Computed values

ordered InGa$_{0.5}$Al$_{0.5}$O$_{3}$ in No. 8; PBEsol; formation energy: -2.0 eV per atom
Li$_{2}$AsPSe$_{4}$ in No. 1; PW91; formation energy: -0.6 eV per atom
NbMoAlC in No. 187; PET-OMAD-S (machine-learned potential); formation energy: -0.4 eV per atom
ordered Mg$_{0.5}$Cd$_{0.5}$Se in No. 31; PET-OMat-S (machine-learned potential); formation energy: -0.9 eV per atom
Y6ScGaN8 in C2/m; PBEsol; formation energy: -1.6 eV per atom
Fe4TeS7 in R3; LDA (remark: doubtful: it includes the strain energy of another functional's geometry); formation energy: -0.7 eV per atom
InGaNAs in No. 160; PET-MAD-S 1.6 (machine-learned potential); formation energy: -0.2 eV per atom
Li$_{2}$Au$_{5}$ in No. 12; PBE+rVV10L (remark: doubtful: it includes the strain energy of another functional's geometry); formation energy: -0.3 eV per atom
MoSeTe in Pm, sheet, 1 layer; PBE+D3(BJ); formation energy: -0.4 eV per atom
InCu$_{3}$O$_{2}$ in No. 166; PBEsol; formation energy: -0.4 eV per atom
NiPt7GeSi7 in Pm; PBE; formation energy: -0.6 eV per atom
ZnSnSb2 in I-42d; AM05; formation energy: 0.0 eV per atom
Hf4SeS3Te4, sheet; AM05 (remark: doubtful: it includes the strain energy of another functional's geometry); formation energy: -1.2 eV per atom
AgAl in No. 187; AM05 (remark: doubtful: it includes the strain energy of another functional's geometry); formation energy: -0.1 eV per atom
ordered PtGe$_{0.5}$Si$_{0.5}$ in No. 26; PBEsol; formation energy: -0.6 eV per atom
ScCu$_{3}$In$_{2}$O$_{6}$ in No. 12; MACE-MPA-0 (machine-learned potential); formation energy: -1.7 eV per atom